Computed values

Task: estimate the r2SCAN result for InPbGaF6 (indium lead gallium fluoride) [P312].
Answer: onset of strong absorption (10 per μm) 3.720 eV, reflectance at 589 nm 7.969 %, refractive index at 589 nm 1.787, extinction coefficient at 589 nm 0.000 and extinction coefficient at 193 nm 0.556

Q: What does LMBJ give for AgHg2GaS2Se2 [Cm]?
A: The calculated band gap is 0.78 eV.

Q: What does r2SCAN give for Au2SnSb2 (gold tin antimonide) [R-3m] ((0001) in-plane biaxial strain of -3%)?
A: The strain normal to the (0001) plane is 5.301 %.

Task: estimate the PET-OMat-S (machine-learned potential) result for the Co-Cu-Al compound CoCuAl3 [I4mm] (remark: doubtful: it relaxed to a cell whose proportions differ from the given one's by over 8%).
Answer: shear modulus (Hill average) 39.07 GPa, Young's modulus (Hill average) 106.2 GPa, Poisson's ratio (Hill average) 0.359, longitudinal speed of sound in a polycrystal 5.880 km/s, transverse speed of sound in a polycrystal 2.760 km/s and elastic Debye temperature 391.7 K